DFT results

low-cristobalite SiO2(101) with 4.9 Si–CH3 per square nanometre, etch step (*O)3Si(CH3) + HF(g) + H2O(g) → (*O)2SiF(CH3) + *OH + H2O(g) (HF breaking the Si-O back bond, with H2O as the proton's relay), cell area 1.63 nm² | rev-vdW-DF2//r²SCAN+rVV10 (remark: not checked against measurements; a better way to the gas may need less) | desorption energy E_des of the volatile product: 0.14 eV